Within PBEsol ΔSCF on r2SCAN+rVV10 geometries, a Sn atom (bonded to 4 N, and to 2 Ru of the surface) of intact adsorbed Sn(NMe2)4 on bare Ru(0001) (coverage 0.99 per nm²) (remark: its lab check passed, but had no case like this; partly dissociated, with a bond stretched by over 18%; its calibration, in a metal, may not carry over; at best metastable, as a reacted form is lower) is found to have a Sn 3d5/2 core-electron binding energy (CEBE) from E_F on a scale anchored to one measured line of 485.07 eV.